Computed values

BaCaSi (space group P4/nmm) / r²SCAN / density 3.37 g/cm³ / energy above competing phases -40 meV/atom / cohesive energy 3.47 eV/atom